the reaction cyclo[CCH2CH2CHCCH2CHCH]* + O* → cyclo[CCH2CHCHCCH2CHCH]* + OH* on Rh(100) was studied in RPBE//rev-vdW-DF2 (remark: not checked against measurements), where its ΔE of reaction with adsorbates at infinite separation equals -0.17 eV.

Within r2SCAN+rVV10//rev-vdW-DF2, the reaction Hf(CH3)* + H* → Hf* + CH4* on Si-terminated HfSi(210) (axes b < c < a) (remark: the same calculation in rev-vdW-DF2 missed its lab check; the saddle is only one stage's, and another may be higher; a lower minimum lies just before the saddle; DFT didn't follow the whole path) is found to have an activation energy E_a (reference: reactants adsorbed separately) of 0.86 eV.

Within DFT (r2SCAN), a missing Si atom neighboring Ti replacing Hf in HfSiO4 (I4_1/amd, No. 141) (most favourable atomic arrangement for each defect charge) (remark: the supercell may bias an open shell's anisotropy; not checked against measurements) is found to have a biaxial strain coefficient of the formation energy ((001) plane, tensile strain positive) in charge state -1, Fermi energy at the valence-band maximum of 12 meV/%, a strain derivative of the defect formation energy for uniaxial stress along [100] (tensile strain positive), charge state -1, E_F at the VBM, minimum over defect orientations of -22 meV/% and a max. dE_f/dε over orientations (uniaxial stress ∥ [100], tensile ε > 0, q = -1, E_F = E_VBM) of 34 meV/%.

An O atom (in C4H11O2Si; bonded to C and Si; accepting an H bond from O; one of 2 alike) of the adsorbed product of the step O-Si(OEt)3* → O-SiH(OEt)2* + MeCH=O (earlier: Si(OEt)4 binds at O-H and loses OEt as EtOH) on OH-terminated α-cristobalite SiO2(101) bearing 4.9 single Si–OH groups per square nanometer (θ = 0.61 nm⁻²) was studied in PBEsol ΔSCF on r2SCAN+rVV10 geometries (remark: not checked against measurements; the product may have lower forms), where its O 1s binding energy shift vs. O bound to C and Si in gaseous Si(OEt)4 equals 0.69 eV.

A surface N atom (bonded to 3 Si, and to Si of the adsorbate; 0.1 Å below the adsorbate-free surface's top heavy atom) beside intact adsorbed SiH(NMe2)3 on bare β-Si3N4(0001) (coverage 0.67 per nm²) was studied in HSE06 ΔSCF on r2SCAN+rVV10 geometries (remark: its lab check passed, but had no case like this; the surface is metastable, as it has a lower form; at best metastable, as a reacted form is lower), where its binding energy E_b of the nitrogen 1s level with respect to the vacuum level of the surface without adsorbates (calibrated to one measured line) equals 403.49 eV and its ΔBE(N 1s) vs. the substrate peak equals 0.83 eV.

Hf0.5Zr0.5O2 in the tetragonal P42/nmc structure with Cr replacing 12.5% of the cations, charge-balanced by vacancies on 3.12% of the O sites (0 GPa, Hf14Zr14Cr4O62 quasirandom supercell, single configuration) was studied in DFT (LDA) (remark: the same calculation in r2SCAN+rVV10 missed its lab check; the tetragonal cell is distorted, and is tetragonal only on average), where its total energy relative to the ferroelectric orthorhombic phase (Pca21) equals 4.0 meV per formula unit.

SiH2I2* dissociation to SiH2I* and I* on the Co/Si-terminated CoSi(100) surface at a preadsorbed CO coverage of 3.4 nm⁻² (A = 1.17 nm²) was studied in optB88-vdW//rev-vdW-DF2 (remark: the same calculation in rev-vdW-DF2 missed its lab check on clean surfaces' barriers), where its reverse barrier height, E_b,rev, from products at infinite separation on the surface equals 1.04 eV, its transition-state energy referenced to the vapour-phase reactant equals -1.92 eV and its difference in gas-referenced transition-state energy between the covered and clean surfaces (covered − clean) equals 0.37 eV.

Ta_i in a-SiN:H ([H] = 20 at.%) (defect charge +4, E_F at mid-gap, mean over cells (lowest-energy site in each)) was studied in PBEsol on r2SCAN geometries (remark: not checked against measurements; the glass is a bond-switching model; the guest binds to a flaw of the glass in some cells), where its solution energy with respect to elemental bulk Ta equals 6.11 eV and its E_sol (ref. free Ta atom) equals -2.82 eV.

Within DFT (r2SCAN), a self-supporting film (orientation (110), thickness 1.17 nm) of Nb (Im-3m, No. 229) (5 atomic planes, ordered array of 6.4 O adatoms per nm² on the upper surface) is found to have a vertical distance of oxygen above the slab's uppermost atom of 1.09 Å and a shortest O–Nb adsorbate–substrate distance of 2.08 Å.

Within DD-PBE0 on HSE06 geometries, Si replacing Hf neighboring Al replacing Hf in baddeleyite-type HfO2 (charge 0, spin 1/2, about C1 symmetry, nucleus: Hf with 7 O at 2.05 to 2.20 Å, 2.2 Å from the atom with the most spin) (remark: a lower, rearranged state exists) is found to have a N↑ − N↓ in the atom's Voronoi cell of -0.011 electrons.

Within ωB97M-V/SMD//B3LYP-D4, the aqueous cleavage of the Si-O bond of Si(OH)3-OC(O)CH3 (a cluster model of deposited SiO2) by acid hydrolysis with H3O⁺ (3 extra explicit H2O, [etchant] = 1 M, associative pathway) (remark: this method missed its lab check; probably too high, as the hydronium must stay beside the bond) is found to have a Gibbs free energy of association of the separated reactants into the reactant complex at 25 °C of 26.2 kJ/mol, a Gibbs free energy of the first transition state (Si-O bond formation) relative to the separated reactants at 25 °C of 59.9 kJ/mol, a relative Gibbs energy of the intermediate adduct (25 °C, separated reactants taken as zero) of 47.2 kJ/mol, a ΔG‡ of the second TS (Si–O scission with H transfer, 25 °C) measured from the separated reactants of 50.2 kJ/mol and a ΔG of the product complex vs. separated reactants (25 °C) of 19.8 kJ/mol.

A missing Si atom neighboring Sc replacing Si in 4H-SiC (one Si(h) and one Si(k) site, total magnetic moment 2 μB in charge state -1 and 3 μB in charge state -2, metastable configuration for charge -1) was studied in HSE06 + one-dimensional multiphonon theory (remark: the same atoms are lower as another defect; may be a broken-symmetry spin state; the spin is unsure; the pair isn't bound at some charges; other routes probably dominate; such values missed their lab check badly, and real capture can be far faster), where its direct nonradiative multiphonon hole capture cross section at T = 300 K, initial charge state -2 equals 5.6e-23 cm², its direct nonradiative multiphonon hole capture cross section at T = 150 K, initial charge state -2 equals 5.9e-23 cm², its direct nonradiative multiphonon hole capture cross section at T = 450 K, initial charge state -2 equals 1.1e-22 cm², its hole trapping coefficient at 300 K via direct multiphonon emission, trap charge state -2 prior to capture equals 5.1e-16 cm³/s and its apparent activation energy E_σ for hole capture at charge -2, from the cross-section near 300 K equals 0.02 eV.

Within transition-state theory on r2SCAN+rVV10, the reaction In(CH3)2* → InCH3* + CH3* (decomposition of an adsorbed fragment; the group's CH3 moves to a surface In atom that is bonded to its site, and its In atom bonds to a surface In atom that is bonded to its site) at two bonded surface atoms (In-CH3 and P-In(CH3)2) on otherwise adsorbate-free InP(110) surface (surface supercell of 1.47 nm²) (remark: this method missed its lab check on barriers; the surface rearranged as it relaxed) is found to have a lg(k/s⁻¹), path start → TS, at 400 °C of 8.6, a lg(k/s⁻¹), path start → TS, at 550 °C of 9.4 and a lg(k/s⁻¹), path start → TS, at 700 °C of 9.9.

Within HISS + one-dimensional multiphonon theory with HSE06 coupling, the H interstitial neighboring Al replacing Ga in GaN (spin-polarized, total moment 1 μB at charge state 0 and 0 μB at charge state -1) (remark: one charge is never the lowest (negative U); the pair isn't bound at some charges; such values missed their lab check badly, and real capture can be far faster) is found to have an electron-capture cross section of the 0 charge state at 300 K, direct multiphonon process of 1.8e-14 cm².

the MoSi2(112) surface reaction SiCl4* → SiCl3* + Cl* (tetragonal structure, Si-terminated slab, 16.9 at./nm² of preadsorbed Si) (A = 1.24 nm²) was studied in harmonic transition-state theory on r2SCAN+rVV10//rev-vdW-DF2 (remark: the same calculation in rev-vdW-DF2 missed its lab check on clean surfaces' barriers; the layer has a lower arrangement that the search missed; the surface itself rearranges; counts from the reactant's rearranged layer; DFT didn't follow the whole path; may be too fast, as any rise to the separated fragments isn't counted), where its log₁₀ of the surface reaction probability per collision from the gas phase at 300 °C equals -3.8.

Within binary-encounter-Bethe (BEB) theory on G0W0 levels//ωB97X-D3(BJ), gaseous BiI2 (name: bismuth diiodide) (remark: not checked against measurements) is found to have a total cross section for ionization by electron impact at 8 eV of 0.0204 Å², a total cross section for ionization by electron impact at 10 eV of 0.666 Å², a total cross section for ionization by electron impact at 12 eV of 2.90 Å², a total cross section for ionization by electron impact at 15 eV of 6.49 Å², a total cross section for ionization by electron impact at 20 eV of 10.7 Å² and a total cross section for ionization by electron impact at 30 eV of 15.1 Å².

the Ti_Mo-V_Te defect pair in a free-standing 2H-MoTe2 monolayer was studied in r2SCAN+rVV10 with spin–orbit coupling (remark: such values missed their lab check), where its charge-state transition level (2+/+) referenced to the VBM equals -0.64 eV, its charge-state transition level (2+/+) under the CBM equals 1.68 eV, its ε(+2/+1) − E_vac equals -5.59 eV, its charge-state transition level (+/0) referenced to the VBM equals 0.01 eV and its charge-state transition level (+/0) under the CBM equals 1.02 eV.

Sr replacing La in A-type La2O3 (spin-polarized, total moment 2 μB at charge state +1 and 1 μB at charge state 0) was studied in DD-r2SCAN (remark: the same atoms are lower as another defect; the host itself traps this carrier about as well), where its charge-state transition level (+/0) referenced to the VBM equals 0.90 eV and its charge-state transition level (+/0) under the CBM equals 5.13 eV.

Within optB86b-vdW on r2SCAN geometries, the Ag interstitial in V2AlC (P6_3/mmc, No. 194) (remark: not checked against measurements) is found to have an Ag defect formation energy (reference: elemental bulk Ag) of 3.69 eV.

the reaction Sc(N(CH3)2)3* → Sc(CH3NCH2)(N(CH3)2)2* + H* on Al/Sc-terminated Al3Sc(111) precovered with 3.4 N(CH3)2 per nm² (A = 2.03 nm²) was studied in r2SCAN+rVV10//rev-vdW-DF2 (remark: the same calculation in rev-vdW-DF2 missed its lab check on clean surfaces' barriers; the surface itself rearranges; the layer rearranges into a higher form than its reference, and a lower one may exist), where its transition-state energy referenced to the vapour-phase reactant equals -0.54 eV and its difference in gas-referenced transition-state energy between the covered and clean surfaces (covered − clean) equals 1.60 eV.

Within rev-vdW-DF2, MoO2* on Mo3Si(110) (Si-terminated) with 8.9 O per nm² pre-adsorbed (A = 1.35 nm²) (remark: the surface itself rearranges; the layer rearranges into a lower form than its reference; the layer has a lower arrangement that the search missed) is found to have a d_min(Mo–Si), adsorbate Mo to surface Si of 2.42 Å, a shortest bond from adsorbate Mo to surface Mo of 2.76 Å, a d_min(O–Si), adsorbate O to surface Si of 1.69 Å and a length of the longest Mo-O bond within the adsorbed species of 1.89 Å.

Br on P's site in zinc-blende AlP (F-43m) (in the growth that favours it most, with chemical potentials relative to the elements of -1.67 eV for Br and -1.49 eV for P) was studied in r2SCAN with HSE06 band edges (remark: not checked against measurements), where its formation energy at the VBM for charge state +2 equals -1.00 eV, its formation energy at the VBM for charge state +1 equals 0.90 eV, its formation energy at the VBM for charge state 0 equals 3.01 eV and its formation energy with the Fermi level at midgap equals 1.29 eV.

Within rev-vdW-DF2, HCHO(a) → HCO(a) + H(a) on Ru(0001) precovered with 1.3 2,3-dimethylbutadiene/nm² (1.59 nm² cell, dmbd: 2,3-dimethylbutadiene) is found to have a d_TS(C-H), breaking bond of 1.51 Å, a magnitude of the TS imaginary frequency with the slab atoms held fixed of 682 cm⁻¹, a transition-state net Bader charge of the adsorbate of -0.65 e and a zero-point energy correction to the forward activation energy of -0.15 eV.

the reaction Ti(C6H6)2(g) + (CH3)2NNH2(g) → TiN(s) + 2 C6H6(g) + HN(CH3)2(g) + 1/2 H2(g) was studied in optB88-vdW//rev-vdW-DF2 (remark: this method missed its lab check, putting depositions too far uphill), where its ΔE_rxn (electronic) equals -4.55 eV, its reaction Gibbs energy at 200 °C with all gaseous species at partial pressures of 1 bar equals -5.60 eV, its reaction Gibbs energy at 300 °C with all gaseous species at partial pressures of 1 bar equals -5.79 eV and its reaction Gibbs energy at 400 °C with all gaseous species at partial pressures of 1 bar equals -5.98 eV.

a wurtzite AlN (0001) slab model (space group P63mc, 7 cation layers, no substrate) (2×2 lateral cell, 3 adsorbed OH⁻ on the positive polar face and 3 H⁺ on the negative one, 1 Y on Al sites per 33 Å² in the first cation layer of the negative face) was studied in LDA on r2SCAN+rVV10 geometries (remark: not checked against measurements; includes a lasting rearrangement of the host; sensitive to the arrangement of H), where its ΔE_vac(doped) − ΔE_vac(undoped) with ΔE_vac taken as positive minus negative polar face equals 1.73 eV.

Within transition-state theory with Eckart tunneling on PW6B95-D3(BJ)//ωB97X-D3(BJ), gas-phase ligand exchange between Mo(CH2CHCH2)4 and Si2H6 to form MoH(CH2CHCH2)3 and CH2CHCH2SiH2SiH3 (remark: not checked against measurements; part of the path wasn't followed, so the barrier may be higher) is found to have a common logarithm of the high-pressure limiting rate coefficient in cm³ molecule⁻¹ s⁻¹ at 100 °C of -30.9, a common logarithm of the high-pressure limiting rate coefficient in cm³ molecule⁻¹ s⁻¹ at 200 °C of -27.4, a common logarithm of the high-pressure limiting rate coefficient in cm³ molecule⁻¹ s⁻¹ at 300 °C of -25.1 and a common logarithm of the high-pressure limiting rate coefficient in cm³ molecule⁻¹ s⁻¹ at 400 °C of -23.4.

An O atom (neighbours Ga at 1.86 Å (which has 4 O), In at 2.16 Å (5 O), In at 2.46 Å (6 O); 2.06 Å from the defect) at an O vacancy (charge +2; the missing O was bonded to 2 In and 1 Ga; nearest metals Ga at 2.1 Å, In at 2.4 Å, In at 2.4 Å, In at 3.5 Å and Ga at 3.7 Å) in non-crystalline In–Ga–Zn oxide with [In]:[Ga]:[Zn] = 3:2:1 (1 eV broadening applied, energy calibrant: measured ZnO peak) was studied in r2SCAN with a full core hole (remark: such values missed their lab check; a learned potential made the glass), where its onset energy of the oxygen K-edge NEXAFS spectrum at the 0.25 Mb level equals 531.19 eV, its spectral centroid E_c of the oxygen K-edge absorption in the range 528 to 548 eV equals 538.29 eV and its oxygen K-shell absorption peak energy E_p (only peak) equals 533.3 eV.

Within HSE06 + one-dimensional multiphonon theory, W replacing Ge in argutite (GeO2) (spin-polarized, total moment 0 μB at charge state +2 and 1 μB at charge state +1) (remark: other routes probably dominate; such values missed their lab check badly, and real capture can be far faster) is found to have an electron-capture cross section of the +2 charge state at 300 K, direct multiphonon process of 4.9e-19 cm², an electron-capture cross section of the +2 charge state at 150 K, direct multiphonon process of 4.5e-19 cm², an electron-capture cross section of the +2 charge state at 450 K, direct multiphonon process of 1e-18 cm², a direct multiphonon electron capture coefficient at 300 K for the defect in charge state +2 of 1.1e-11 cm³/s and a thermal activation energy of σ_n near 300 K, electron capture at q = +2 of 0.03 eV.

the reaction Al(N(CH3)2)(dmap)* → Al(dmap)* + N(CH3)2* on Al-terminated NiAl(100) (dmap: 1-dimethylamino-2-propoxide) was studied in harmonic transition-state theory on r2SCAN+rVV10//rev-vdW-DF2 (remark: the same calculation in rev-vdW-DF2 missed its lab check on barriers), where its log₁₀ of the forward rate constant k_f (s⁻¹) at 200 °C equals 5.1, its log₁₀ of the forward rate constant k_f (s⁻¹) at 300 °C equals 6.6, its log₁₀ of the forward rate constant k_f (s⁻¹) at 400 °C equals 7.7 and its log10 of the reverse rate coefficient in s⁻¹ per surface site at 300 °C, for unit coverages of the reacting species equals 4.7.

gaseous TaCl4(NiPr2)⁺ (doublet, cation of: tetrachloro(diisopropylamido)tantalum) was studied in ωB97X-D3(BJ) (remark: the ion is at best metastable), where its ZPE equals 5.494 eV.

an As dangling bond (backed by one As, one Ga and one In) with added S near the interface of Al2O3 on As-terminated In0.5Ga0.5As(001) (0.9 Å into the In0.5Ga0.5As from interface 1, the upper As-terminated (001) face of In0.5Ga0.5As against Al2O3) was studied in DFT (r2SCAN) (remark: one site in one model; the carrier is trapped on other atoms nearby; the site was built around H, so may be tight; a lower structure may be missing; the passivant also bonds to other atoms; includes a wider rearrangement of the stack; not checked against measurements), where its binding energy of S relative to a free S atom (positive if bound), charge state 0 before and after binding equals 3.47 eV.

Within LDA on r2SCAN+rVV10 geometries, a free-standing (101) slab of tetragonal (P42/nmc) Hf0.5Zr0.5O2 with 6 cation layers (indexed on a 3.6 × 3.6 × 5.2 Å cell, Hf and Zr in alternate planes, 1×2 cell, bare, doped with 2 La for Hf and 1 O vacancy per 90 Å² cell, dopants in the middle layers) (remark: not checked against measurements; the doped film is only metastable) is found to have a solution energy E_sol of La from hexagonal La2O3, with release of monoclinic HfO2 of 0.176 eV per La.